We ran DFT-PBEsol on Al4SeS3Te2 in Cm (remark: doubtful) and found that its electron effective mass is 0.35 m_e. When ScIn2GaAl3N7 in Cm is calculated with DFT-r2SCAN, the electron effective mass is 0.26 m_e. When orthorhombic HfAgCuRb2Te4 in C222, #21 is calculated with DFT-r2SCAN, the electron effective mass is 0.57 m_e. We ran rev-vdW-DF2 on W2S3Te in C2/m and found that its electron effective mass is 0.56 m_e. We ran BEEF-vdW on FeNb2S6 in Cm (remark: doubtful) and found that its electron effective mass is 0.69 m_e. When trigonal CoAgK2H6 in P-3m1, #164 is calculated with DFT-PBEsol, the electron effective mass is 0.77 m_e. We ran rev-vdW-DF2 on a sheet of rhombohedral Ge2O3 in R-3, #148 (2-layer) (remark: doubtful: two programs disagree under rev-vdW-DF2) and found that its electron effective mass is 1.47 m_e. We ran DFT-PBEsol on trigonal IrNaS2 in P-3m1, #164 and found that its electron effective mass is 0.37 m_e. When monoclinic Hg2Cd3ZnO6 in Cm, #8 is calculated with DFT-HSE06, the electron effective mass is 0.23 m_e. We ran optB88-vdW on a sheet of monoclinic HfTeSe4 in C2/m, #12 (2-layer) and found that its electron effective mass is 0.14 m_e. We ran DFT-r2SCAN on monoclinic Y2Se3 in C2/c, #15 (remark: doubtful) and found that its electron effective mass is 0.40 m_e. We ran TASK on rhombohedral AcFBrI in R3m, #160 and found that its electron effective mass is 0.86 m_e. We ran DFT-r2SCAN on MgCd2SSe2 in Cmc21 and found that its electron effective mass is 0.17 m_e. We ran MS-PBEl on Sc2TaNbO8 in Immm and found that its electron effective mass is 0.97 m_e. We ran OFR2 on rhombohedral MgCaLiNaBr6 in R3, #146 and found that its electron effective mass is 0.35 m_e. We ran r2SCAN+D3(BJ) on monoclinic Al3B2P4As in Cm, #8 (remark: doubtful) and found that its electron effective mass is 0.37 m_e. When rhombohedral ScLa3O6 in R3, #146 is calculated with DFT-r2SCAN, the electron effective mass is 0.92 m_e. We ran DFT-r2SCAN on monoclinic Cs2AsP2 in C2/m, #12 and found that its electron effective mass is 0.60 m_e. We ran rVV10 on a sheet of HfS2 in R-3m (1 layer) and found that its electron effective mass is 0.44 m_e. When cubic K2SiF6 is calculated with BLYP, the electron effective mass is 0.58 m_e. When monoclinic PdTeO3 in P21/m, #11 is calculated with rVV10, the electron effective mass is 0.71 m_e. We ran r2SCAN+D3(BJ) on triclinic Se5S3 in P1, #1 and found that its electron effective mass is 0.31 m_e. When tetragonal SnBe2GeP4 in I-4, #82 is calculated with DFT-r2SCAN, the electron effective mass is 0.36 m_e. When LaTlSSe in R3m is calculated with r2SCAN+SOC, the electron effective mass is 0.80 m_e. We ran r2SCAN+D3(BJ) on a sheet of BSe in R3m (2 layers) and found that its electron effective mass is 0.31 m_e. When monoclinic Sn3S4Se2 in C2/m, #12 is calculated with PBEsol+D3(BJ) (remark: doubtful), the electron effective mass is 0.38 m_e. When triclinic Sn2PtPdS8 in P-1, #2 is calculated with TASK, the electron effective mass is 0.66 m_e. We ran optB86b-vdW on a sheet of trigonal MgI2 in P3m1, #156 (1L) and found that its electron effective mass is 0.40 m_e. When rhombohedral Bi2PbS4 in R-3m, #166 is calculated with DFT-HSE06, the electron effective mass is 0.23 m_e. We ran optPBE-vdW on monoclinic Al3PAs2 in C2, #5 and found that its electron effective mass is 0.31 m_e. When tetragonal ZnAg2Br4 in P-42m, #111 is calculated with DFT-PBEsol, the electron effective mass is 0.26 m_e. We ran DFT-PBEsol on monoclinic HgCd2Zn2MgTe6 in Cm, #8 and found that its electron effective mass is 0.07 m_e.